HSE06 hybrid DFT predicts that BaCd2 (space group Imma) (r2SCAN structure, axes a < b < c) has a product of bulk resistivity and electron mean free path for current along a, with constant mean free path of 25.5 ×10⁻¹⁶ Ω m², a (ρ₀λ)_b, constant mean free path of 29.6 ×10⁻¹⁶ Ω m², a ρλ along the c axis at constant λ of 32.9 ×10⁻¹⁶ Ω m² and a constant-mean-free-path ρλ (harmonic mean over the three principal axes) of 29.0 ×10⁻¹⁶ Ω m².

r2SCAN+SOC predicts that Cu5Sn2S7 (space group C2, no. 5) (r2SCAN-relaxed structure, b < c < a) has a constant-mean-free-path ρλ (harmonic mean over the three principal axes) of 36.9 ×10⁻¹⁶ Ω m².

LAK gives Y2Mo3Si4 (space group P21/c, no. 14) (geometry optimized at the r²SCAN level, axis convention c < a < b) a constant-mean-free-path ρλ (harmonic mean over the three principal axes) of 57.5 ×10⁻¹⁶ Ω m².

r2SCAN meta-GGA gives Y2RhSi3 (space group P63/mmc, no. 194) (geometry optimized at the r²SCAN level) a product of bulk resistivity and electron mean free path for current along a, with constant mean free path of 33.8 ×10⁻¹⁶ Ω m², a ρλ along the c axis at constant λ of 25.7 ×10⁻¹⁶ Ω m² and a constant-mean-free-path ρλ (harmonic mean over the three principal axes) of 30.6 ×10⁻¹⁶ Ω m².

LAK predicts that BaGa2H2 (space group P-3m1, no. 164) (geometry optimized at the r²SCAN level) (remark: its Fermi surface is small, so slight doping could change this greatly) has a product of bulk resistivity and electron mean free path for current along a, with constant mean free path of 198 ×10⁻¹⁶ Ω m², a ρλ along the c axis at constant λ of 282 ×10⁻¹⁶ Ω m² and a constant-mean-free-path ρλ (harmonic mean over the three principal axes) of 220 ×10⁻¹⁶ Ω m².

r2SCAN+SOC predicts that LuCuSn (space group P63mc) (r2SCAN structure) has a product of bulk resistivity and electron mean free path for current along a, with constant mean free path of 46.8 ×10⁻¹⁶ Ω m², a ρλ along the c axis at constant λ of 110 ×10⁻¹⁶ Ω m² and a constant-mean-free-path ρλ (harmonic mean over the three principal axes) of 57.9 ×10⁻¹⁶ Ω m².

GGA-PBEsol predicts that Ta4N5 (space group I4/m, no. 87) (geometry optimized at the r²SCAN level) has a product of bulk resistivity and electron mean free path for current along a, with constant mean free path of 34.4 ×10⁻¹⁶ Ω m², a ρλ along the c axis at constant λ of 7.13 ×10⁻¹⁶ Ω m² and a constant-mean-free-path ρλ (harmonic mean over the three principal axes) of 15.1 ×10⁻¹⁶ Ω m².

HSE06 hybrid DFT gives BiPtSe (space group P213, no. 198) (geometry optimized at the r²SCAN level) a ρ₀λ figure of merit in the constant-mean-free-path approximation of 22.3 ×10⁻¹⁶ Ω m².